DFT results

CsKTl2Cl8 in I-4 was studied in r2SCAN+rVV10 shifted to the HSE06 gap, where its onset of direct absorption at 1 per μm equals 3.80 eV, its calculated onset above band gap equals 0.01 eV, its onset of direct absorption at 10 per μm equals 4.13 eV, its direct absorption at 589 nm equals 0.00 per μm and its efficiency of an ideal solar cell 0.5 μm thick by direct absorption equals 0.3 %. Tl2PbVCl6 in P-1 was studied in r2SCAN+U+rVV10 shifted to the HSE06 gap, where its onset of direct absorption at 1 per μm equals 3.32 eV, its calculated onset above band gap equals 0.17 eV, its onset of direct absorption at 10 per μm equals 5.09 eV, its direct absorption at 589 nm equals 0.00 per μm and its efficiency of an ideal solar cell 0.5 μm thick by direct absorption equals 2.1 %. C10H5Ag2N3O4 in #9 was studied in r2SCAN+rVV10 shifted to the HSE06 gap, where its onset of direct absorption at 1 per μm equals 3.38 eV, its calculated onset above band gap equals 0.13 eV, its onset of direct absorption at 10 per μm equals 3.63 eV, its direct absorption at 589 nm equals 0.00 per μm and its efficiency of an ideal solar cell 0.5 μm thick by direct absorption equals 1.9 %. Within r2SCAN shifted to the HSE06 gap, Er2Si2O7 in C2/m (remark: 4f levels left out) is found to have an onset of direct absorption at 1 per μm of 7.33 eV, a calculated onset above band gap of 0.74 eV, an onset of direct absorption at 10 per μm of 7.92 eV, a direct absorption at 589 nm of 0.00 per μm and an efficiency of an ideal solar cell 0.5 μm thick by direct absorption of 0.0 %. Within r2SCAN shifted to the HSE06 gap, As4Nd2O9 in #2 (remark: 4f levels left out) is found to have an onset of direct absorption at 1 per μm of 4.65 eV, a calculated onset above band gap of 0.12 eV, an onset of direct absorption at 10 per μm of 5.17 eV, a direct absorption at 589 nm of 0.00 per μm and an efficiency of an ideal solar cell 0.5 μm thick by direct absorption of 0.0 %. BaO9Te4 in #15 was studied in r2SCAN shifted to the HSE06 gap, where its onset of direct absorption at 1 per μm equals 4.41 eV, its calculated onset above band gap equals 0.12 eV, its onset of direct absorption at 10 per μm equals 4.91 eV, its direct absorption at 589 nm equals 0.00 per μm and its efficiency of an ideal solar cell 0.5 μm thick by direct absorption equals 0.0 %. Cs2AgFe3F12 (cesium silver iron fluoride) in #2 was studied in r2SCAN+U shifted to the HSE06 gap, where its onset of direct absorption at 1 per μm equals 3.22 eV, its calculated onset above band gap equals 0.20 eV, its onset of direct absorption at 10 per μm equals 3.36 eV, its direct absorption at 589 nm equals 0.00 per μm and its efficiency of an ideal solar cell 0.5 μm thick by direct absorption equals 2.3 %. Within r2SCAN shifted to the HSE06 gap, PbHg2UO6 (lead mercury uranium oxide) in #148 is found to have an onset of direct absorption at 1 per μm of 3.27 eV, a calculated onset above band gap of 0.63 eV, an onset of direct absorption at 10 per μm of 3.49 eV, a direct absorption at 589 nm of 0.00 per μm and an efficiency of an ideal solar cell 0.5 μm thick by direct absorption of 3.4 %. C12H12I3N2Sb in P-1 was studied in r2SCAN+rVV10 shifted to the HSE06 gap, where its onset of direct absorption at 1 per μm equals 3.04 eV, its calculated onset above band gap equals 0.12 eV, its onset of direct absorption at 10 per μm equals 3.13 eV, its direct absorption at 589 nm equals 0.00 per μm and its efficiency of an ideal solar cell 0.5 μm thick by direct absorption equals 4.2 %. Within r2SCAN+rVV10 shifted to the HSE06 gap, Ba3TeO4Br2 in Amm2 is found to have an onset of direct absorption at 1 per μm of 4.95 eV, a calculated onset above band gap of 0.48 eV, an onset of direct absorption at 10 per μm of 5.20 eV, a direct absorption at 589 nm of 0.00 per μm and an efficiency of an ideal solar cell 0.5 μm thick by direct absorption of 0.0 %. Within r2SCAN+U shifted to the HSE06 gap, Li4MnO12TiW2 in #1 is found to have an onset of direct absorption at 1 per μm of 3.11 eV, a calculated onset above band gap of 0.14 eV, an onset of direct absorption at 10 per μm of 3.54 eV, a direct absorption at 589 nm of 0.00 per μm and an efficiency of an ideal solar cell 0.5 μm thick by direct absorption of 3.3 %. CoI2·2H2O in #2 was studied in r2SCAN+U+rVV10 shifted to the HSE06 gap, where its onset of direct absorption at 1 per μm equals 3.65 eV, its calculated onset above band gap equals 0.56 eV, its onset of direct absorption at 10 per μm equals 4.08 eV, its direct absorption at 589 nm equals 0.00 per μm and its efficiency of an ideal solar cell 0.5 μm thick by direct absorption equals 0.7 %.